{"compound": "zinc-blende indium(III) antimonide", "system": "(110) surface plane, 13.8 Å thick film", "method": "revPBE", "remark": "doubtful: it includes the strain energy of another functional's geometry", "surface energy [J/m2]": 0.3}
{"compound": "CN₃Ta₂W₂", "space_group": "P3m1, #156", "system": "(112̄0) surface plane, 4.4 Å thick film", "method": "DFT (PBEsol)", "surface energy [J/m2]": 3.3}